Calculations on SnHf5N8 in R-3m (-3% biaxial strain in the (0001) plane, other dimensions held) with MACE-MPA-0 (machine-learned potential) yield an E_strained − E_unstrained of 35.11 meV/atom and a mean in-plane normal stress in the tension-positive convention of -15.31 GPa.
With DFT (PBE), we obtain for an isolated sheet of MoTe6W2 a CBM depth below vacuum of 3.56 eV.